Compound & Space group & Functional & Result & experimental value \\
\hline
rubidium hexafluoroarsenate (RbAsF6) & R-3 & r2SCAN+rVV10 & computed direct gap E_g^dir 6.69 eV & - \\
CaNbVO6 & P1 & r2SCAN+rVV10 & mean atomic volume 12.8 Å3/atom & - \\
CaSc2CuC4 & Immm & DFT (PBE) & ρ 3.97 g/cm3; energy relative to competing phases 154 meV/atom; cohesive energy (E_coh) 5.77 eV atom⁻¹; DOS at E_F 0.41 per eV per atom & - \\
Ba2H2S & P-3m1 & r2SCAN meta-GGA & computed band-gap energy 2.44 eV & - \\
La2SbBr2 & P-3m1 & r2SCAN+rVV10, from the Fermi surface & mean plasma frequency 2.78 eV & - \\
LiTiCoSn & F-43m & r2SCAN+rVV10 & computed direct gap E_g^dir 1.65 eV & - \\
cesium monoantimonide (CsSb) & I4_1/a & r2SCAN+rVV10 & net spin moment 0.00 μB per atom & - \\
wolframite-type nickel molybdate & - & r2SCAN+U & ΔH_f -1.74 eV atom⁻¹ & NiMoO4 (C2/m): formation enthalpy = -251.3 kcal/mol (298 K) \\
Ta2O3F4 & P4/m & HSE06 hybrid DFT & net spin moment 0.00 μB per atom & - \\
Rb4(N3)3I & I4/mmm & r2SCAN+rVV10 & mean atomic volume 21.9 Å3/atom & - \\
Rb2Rh4P3 & I4/mmm & r2SCAN meta-GGA & mean atomic volume 24.1 Å3/atom & - \\
Ru2HfGa & Fm-3m & r2SCAN meta-GGA & ρ 12.34 g/cm3; energy relative to competing phases 17 meV/atom; cohesive energy (E_coh) 6.09 eV atom⁻¹; DOS at E_F 0.88 per eV per atom & - \\
TaRhGe & Pnma & a learned potential, quasi-harmonic to first order, on a structure that the potential relaxed and DFT didn't & thermal expansion coefficient along the c axis at 300 K from a machine-learned potential 8.7 10⁻⁶/K & - \\
Cs2GeI4 & Fmm2 & r2SCAN+rVV10 & net spin moment 0.00 μB per atom & - \\
Al3BS6 & P1 & r2SCAN meta-GGA & mean atomic volume 20.1 Å3/atom & - \\
CsRh2P2 & I4/mmm & r2SCAN, from the optical spectrum & plasma frequency of the conduction electrons 3.38 eV & - \\